CaCdO2 in P4/mmm by WC → volume 14 Å³ per atom